Computed values

According to DFT (PBEsol), GaInYN₃ (#4) (remark: without LO-TO splitting) has a highest zone-center phonon frequency of 634 cm⁻¹.